DFT results

Formula  Symmetry  System  Theory  Remark  Result
the aqueous cleavage of the Si-Ge bond of Si(OH)F2-GeH3 (a cluster model of SiGe) by F⁻  -  3 further explicit waters, etchant at 1 mol/L, associative path  ωB97M-V/SMD//B3LYP-D4  this method missed its lab check; in ωB97M-V/SMD it lies below a neighboring minimum, so is no barrier from that side  activation free energy from the separated reactants to the first transition state (Si–F bond formation) at 25 °C 14.8 kJ/mol; Gibbs energy ΔG of transition state 3 (hydrogen transfer step) with respect to infinitely separated reactants at 25 °C 26.2 kJ/mol; ΔG_TS4 relative to the sum of the isolated reactants (H transfer, T = 25 °C) 35.4 kJ/mol
short-circuited Pt(111)/wurtzite Al0.67Sc0.33N(0001)/Pt(111) capacitor  -  8 cation planes thick, ordered alloy with zigzag chains of the rarer cation, fcc Pt strained to fit the film, single domain, with 1/3 F added for each outermost cation at its top interface, at the bottom electrode  PBEsol with a finer k-mesh on r2SCAN+rVV10 geometries  the same calculation in r2SCAN+rVV10 missed its lab check; an interface reacted; includes any change in the interface's bonding  ferroelectric modulation of the electron barrier height (polarisation away from minus towards the electrode) -0.43 eV
the reaction MoOF4* → MoOF3* + F* on Mo(110) precovered with 10.7 F per nm²  -  1.12 nm² cell  harmonic transition-state theory on RPBE//rev-vdW-DF2  the layer rearranges into a higher form than its reference, and a lower one may exist; an adsorbed state may be short-lived; the layer has a lower arrangement that the search missed; may be too fast, as any rise to the separated fragments isn't counted  log10(kf/s⁻¹) at 200 °C 11.2; log10(kf/s⁻¹) at 300 °C 11.5; log10(kf/s⁻¹) at 400 °C 11.7
alpha-cristobalite SiO2 (101) surface, single silanol coverage 4.9 /nm²  -  reaction O-BEt2* + O3 → O-BEt(OOOEt)* (oxidant's insertion; following O-H* + BEt3 → O-BEt2* + C2H6; the grafted B is bonded to one O of the surface), A = 1.63 nm² per surface cell  r2SCAN+rVV10  not checked against measurements; a state may be no true minimum; an electron probably moves on adsorption; the surface has already gained unpaired spins  reactant adsorption energy (negative if bound) -1.01 eV
O vacancy near the SiO2/GaN interface, polar faces of GaN  -  1.1 Å into the amorphous SiO2 from interface 2, the N face, (000-1), of GaN against SiO2, total charge 0, reaction: Si-Si + H2O → Si-OH + H-Si  r2SCAN+rVV10 + transition-state theory with a kT/h prefactor  one path at one site in one model; an end point may not be fully relaxed; not checked against measurements  log10(kf/s⁻¹) with zero-point energy correction at 125 °C -10.1; log10(kf/s⁻¹) with zero-point energy correction at 400 °C -0.5
non-crystalline Ga-Zn oxide of metal composition Ga:Zn = 5:1  -  O atom (bonded to 2 Ga and 1 Zn; 2.57 Å from the defect) at an O vacancy with two H 2.7 and 4.2 Å away (charge +2; as one H on metal and a hydroxyl; the missing O was bonded to 3 Ga; the metals nearest to the vacant site are Ga at 2.0 Å, Ga at 2.1 Å, Ga at 2.4 Å, Ga at 2.8 Å and Ga at 3.4 Å)  r²SCAN  such values missed their lab check; a learned potential made the glass  ¹⁷O quadrupole coupling constant (C_Q) -5.33 MHz; asymmetry parameter of the nuclear quadrupole interaction 0.84
aqueous cleavage of the Si-H bond of Si(OH)-H on an edge of a ten-atom cage cut from silicon and capped with H, as on a (100) face (a cluster model of silicon) by HF2⁻ with NH4⁺  -  3 additional explicit water molecules, 1 M preassociated etchant, direct pathway without adduct formation  ωB97M-V/SMD//B3LYP-D4  this method missed its lab check  ΔE‡_elec(gas) contribution to ΔG‡ (25 °C) 97.0 kJ/mol; implicit solvation term in ΔG‡ (25 °C) -48.4 kJ/mol; zero-point vibrational energy (ZPVE) contribution to the Gibbs energy of activation at 25 °C -4.8 kJ/mol; thermal enthalpy contribution to ΔG‡ at 25 °C 2.0 kJ/mol; entropic contribution (−TΔS‡) to the Gibbs free energy of activation at 25 °C 49.2 kJ/mol
zinc-blende gallium(III) arsenide  F-43m  Si–vacancy defect pair (Si_As–V_As), charge +1, spin 1/2, about Cs symmetry, nucleus: Ga with 3 As at 2.40 Å, 4.34 Å from the atom with the most spin, mean of 2 alike  DD-PBE0 on HSE06 geometries  this charge is never the stable one; the isotropic part lacks core polarization  Fermi contact term for ⁶⁹Ga 19.4 MHz; axial hyperfine coupling constant b of ⁶⁹Ga (with A∥ = a + 2b) 13.8 MHz
bare Ag(111)  -  ordered monolayer of the carboxylic acid C7H5F9O2 (R-COOH → RCOO* + ½ H2, R = 1H,1H,2H,2H-perfluorohexyl), 2.32 molecules per nm², 1 per cell  optB88-vdW on rev-vdW-DF2 geometries  not checked against measurements  reaction energy per molecule relative to the uncoated surface and gas-phase molecules (negative = favorable) -1.02 eV
insertion reaction SiF4 + GeH2 → GeH2FSiF3 in the gas phase  -  -  ωB97X-D3(BJ)  -  S(TS) − S(separated reactants) at 298 K and 1 bar on the singlet spin surface -141.0 J/(mol K); change in zero-point energy on going from the free reactants to the singlet transition state 9.0 kJ/mol
non-crystalline In-Zn oxide of metal composition In:Zn = 1:2  -  Zn atom (with a share of the trapped electrons; neighbours O at 1.95, 1.96 and 2.01 Å; nearest metal In at 2.65 Å; 2.09 Å from the defect) at an O vacancy (charge 0; the missing O was bonded to 2 In and 2 Zn; nearest metals In at 1.7 Å, Zn at 2.1 Å, Zn at 2.4 Å, In at 2.6 Å and Zn at 3.2 Å)  LAK ΔSCF on r2SCAN geometries  not checked against measurements; a learned potential made the glass; it may ionize in a larger cell  XPS chemical shift ΔEb of the Zn 2p level relative to its mean in the defect-free film -0.28 eV
amorphous oxide with a metal composition of In:Ga:Zn = 3:1:1  -  In atom (bonded to 6 O; 2.68 Å from the defect) at interstitial H (charge -1; as H on metal; nearest metals In at 1.8 Å, In at 2.3 Å, In at 2.7 Å, In at 3.0 Å and Ga at 3.2 Å)  LAK on r2SCAN geometries  such values missed their lab check, which had only other elements; a learned potential made the glass; usually not the lowest form at this charge  indium-115 quadrupolar coupling C_Q 177 MHz
H2O adsorbed on Al-terminated D023-ZrAl3(110)  -  -  detailed balance with unit sticking on RPBE//rev-vdW-DF2  the same calculation in rev-vdW-DF2 missed its lab check on binding energies  log10 of the thermal desorption rate constant k_des in s⁻¹ at 200 °C 12.6; log10 of the thermal desorption rate constant k_des in s⁻¹ at 300 °C 13.0; log10 of the thermal desorption rate constant k_des in s⁻¹ at 400 °C 13.2
MgO  Fm-3m  Mn on Mg's site, charge +1, spin 2, about D4h symmetry, nucleus: Mn with 6 O at 1.98 to 2.17 Å, part of the defect and with the most spin  DD-PBE0 on HSE06 geometries  transition-metal guests' couplings missed their lab check; the orbital term is left out, and may be large  isotropic hyperfine constant a of ⁵⁵Mn -133 MHz; dipolar part T of the ⁵⁵Mn hyperfine interaction (A∥ = a_iso + 2T) 32.4 MHz
rhombohedral lanthanum aluminum oxide  -  Ca–H defect pair (Ca_La–H_i), charge 0, atom: Ca with 1 H at 2.26 Å, 11 O at 2.42 to 2.98 Å and 2 Al at 3.05 to 3.06 Å, part of the defect  r2SCAN ΔSCF  such values missed their lab check, which had only other elements  Ca 2p core-level shift with respect to Ca_La in the -1 charge state -0.08 eV; Ca 2p initial-state CLS vs. Ca_La (q = -1) -0.03 eV; Ca 2p XPS shift due to final-state effects (referenced to calcium substituting for lanthanum in the -1 charge state) -0.05 eV
bare Ni(111)  -  ordered monolayer of the carboxylic acid C12H24O3 (R-COOH → RCOO* + ½ H2, R = 11-hydroxyundecyl), 3.85 molecules per nm², 1 per cell  optB88-vdW on rev-vdW-DF2 geometries  not checked against measurements; uncertain by about 0.2 μB  adsorption-induced change in the spin magnetic moment of the ferromagnetic slab 0.1 μB per molecule
Cu substituting for Si at the coincidence interface of Si-terminated NiSi2(111) with Ti-terminated TiN(111)  -  substituting for Si 1.0 Å from the interface plane, one solute atom per 0.88 nm², matched at 7:12 surface cells, rotated by 10.9°, TiN strained by -2.8% and -2.8%  r²SCAN  not checked against measurements; an idealized interface, with no sites tried inside the TiN  energy of the segregated solute minus that of the solute on a substitutional site in bulk NiSi2 0.88 eV
clean Ru(0001)  -  band of the Ru-O stretch of O bonded to Mo and Ru (one mode per cell) at the reacting site after the step MoO2Cl* → MoO2* + Cl* (earlier: MoO2Cl2 dissociates at its bond to Cl), in-plane cell area of 1.0 nm²  rev-vdW-DF2  such values missed their lab check in r2SCAN+rVV10; the product may have lower forms  harmonic vibrational wavenumber ν̃ 379 1/cm
the aqueous cleavage of the Ge-Ge bond of GeH2(GeH3)-GeH3 (a cluster model of germanium) by water  -  6 further explicit waters, in pure water, direct path with no adduct  ωB97M-V/C-PCM//B3LYP-D4  this method missed its lab check; the change with temperature is unreliable; rough, as its top isn't a saddle; ωB97M-V's barriers for Ge and SiGe are far above those from measured etch rates  log10 of the per-bond transition state theory rate in s⁻¹ at 80 °C in pure H2O -14.8; log10 of the per-bond transition state theory rate in s⁻¹ at 160 °C in pure H2O -11.3
MoF6 on the (101) face of fluorinated anatase TiO2 with 5.2 terminal F and 5.2 bridging F per nm²  -  molecular adsorption, coverage 0.86 nm⁻²  r2SCAN+rVV10  -  Bader charge on the adsorbate (net, positive for electron loss) 0.00 e; vacuum level shift upon adsorption -0.04 eV
unsupported (101) nanosheet comprising 6 cationic layers of t-ZrO2 (P42/nmc)  -  Miller indices on a 3.6 × 3.6 × 5.2 Å lattice, bare, 1 Ce dopant(s) on Zr sites per 45 Å², dopants in the first cation plane  PBEsol on r2SCAN+rVV10 geometries  the same calculation in r2SCAN+rVV10 missed its lab check  Ce segregation energy relative to the film center, negative when favorable -0.941 eV per Ce
clean Ta(110)  -  Zn atom (in C2H5Zn; bonded to C, and to 3 Ta of the surface) of reacted ZnEt2 (split into C2H5Zn (on Ta) and C2H5 (on Ta)), surface coverage 0.81 nm⁻²  PBEsol ΔSCF on r2SCAN+rVV10 geometries  its lab check passed, but had no case like this; its calibration, in a metal, may not carry over; other products may be lower  EB(Zn 2p3/2) (EF = 0, calibrated to one experimental line) 1021.13 eV
bare monoclinic HfO2(001)  -  ordered monolayer of the thiol C11H25NS (R-SH → RS* + H*, R = 11-aminoundecyl, H* on a surface anion), 3.79 molecules per nm², 1 per cell  BEEF-vdW on rev-vdW-DF2 geometries  this kind of calculation missed its lab check; such changes were mostly too negative; the surface may rebuild to a lower form  work function change upon coating (vacuum level shift, no band bending) -1.07 eV
NbN  P-6m2  Bi on Nb's site, rich limits set by the pure elements or spontaneous vacancies, ignoring other compounds  r²SCAN  not checked against measurements  solution energy of Bi under Nb-rich conditions, relative to bulk Bi 6.96 eV; solution energy of Bi under N-rich conditions, relative to bulk Bi 4.30 eV
CH3CH(CH3)NCHCNCH(CH3)CH3 adsorbate on the Co/Si-terminated CoSi(100) slab with a pre-existing Si adlayer of 12.8 atoms nm⁻²  -  in-plane cell area 1.56 nm²  rev-vdW-DF2  -  smallest bond length between N of the adsorbate and Si of the surface 1.79 angstrom; smallest bond length between C of the adsorbate and Si of the surface 1.90 angstrom; maximum C-C bond length within the adsorbate 1.53 angstrom; maximum C–N bond distance in the adsorbate 1.47 angstrom
Rh(CH2CHCH2)3_ads → Rh(CH2CHCH2)2_ads + CH2CHCH2_ads on the Rh(111) slab (areal density of preadsorbed CH2CHCH2 = 1.9 nm⁻²)  -  in-plane cell area 1.57 nm²  rev-vdW-DF2  this method missed its lab check on clean surfaces' barriers; the barrier may be far too high, as the path may not begin at the reactant's lowest pose; any barrier to entering the layer is left out; DFT didn't follow the whole path  transition-state energy relative to the gas-phase reactant -0.81 eV
a-InGaZnO4 at a low density of 5.24 g/cm³  -  O atom (neighbours Zn at 1.86 Å (which has 3 O), Zn at 1.89 Å (4 O), In at 2.05 Å (5 O)), no defects, quench #8, broadening = 1 eV, energy calibrated to expt. ZnO peak  r2SCAN with half a core hole  such values missed their lab check; a learned potential made the glass  O K-edge onset energy (σ = 0.25 Mb) 531.67 eV; E_centroid (O K-edge XAS, 528–548 eV) 538.69 eV; O K-edge XAS peak position (1st of 2 peaks) 537.6 eV; absorption peak position E_peak at the O K edge (peak 2 of 2) 545.2 eV
the aqueous cleavage of the Si-O bond of Si(CH3)2(OH)-OSi(OH)3 (a cluster model of a low-k organosilicate) by HF with H3PO4  -  3 further explicit waters, etchant at 1 mol/L, its parts already together, an alternative to the lowest path found, associative path  r2SCAN-D4/SMD//B3LYP-D4  this method missed its lab check  free energy of activation ΔG_act (25 °C, max. rise from reactants or any prior minimum) 71.3 kJ/mol
aqueous HF plus H3O⁺ etching step breaking the Si-O bond of Si(CH2CH2CF3)(CH3)2-OSiH3 (silylated oxide or low-k film cluster model)  -  3 additional explicit water molecules, 1 M preassociated etchant, direct pathway without adduct formation  ωB97M-V/SMD//B3LYP-D4  this method missed its lab check  Gibbs free energy of the reactant complex relative to the separated reactants at 25 °C 31.4 kJ/mol; ΔG‡ relative to separated reactants (Si–F forming, Si–O breaking, 3 H transfers, 25 °C) 81.7 kJ/mol; free energy of the product complex with respect to the isolated reactants at 25 °C 13.8 kJ/mol
α-aluminium oxide  R-3c  Ca–H defect pair (Ca_Al–H_i), charge +1, spin 1/2, about C1 symmetry, nucleus: Al with 6 O at 1.79 to 2.03 Å, 2.01 Å from the atom with the most spin  HSE06  -  e²qQ/h of ²⁷Al 5.07 MHz; nuclear quadrupole coupling asymmetry η 0.65; site spin magnetisation (Voronoi-cell integration) -0.007 electrons; s-orbital spin population in the atom's PAW sphere -0.002 electrons; site-projected net spin of p character (PAW sphere) -0.003 electrons; atomic d spin population ρd (PAW sphere) -0.002 electrons
amorphous oxide with a metal composition of In:Ga:Zn = 1:1:4  -  O atom (bonded to 1 Ga and 2 Zn at 1.81 to 1.95 Å), pristine structure from quench run 5  r2SCAN with semicore states  such values missed their lab check; a learned potential made the glass  ¹⁷O quadrupole coupling constant (C_Q) -4.33 MHz
alpha-gallium(III) nitride  -  Be–P defect pair (Be_Ga–P_N), charge 0, spin 1/2, about Cs symmetry, nucleus: N with 1 Be at 1.73 Å and 3 Ga at 1.96 to 1.97 Å, 2.99 Å from the atom with the most spin, mean of 2 alike  HSE06  -  ¹⁴N principal hyperfine coupling constant (smallest in magnitude) 6.72 MHz; principal component of A(¹⁴N) with the second-largest magnitude 6.74 MHz; ¹⁴N HFC tensor principal value of greatest magnitude 18.4 MHz; core polarisation term of the ¹⁴N isotropic HFCC -3.81 MHz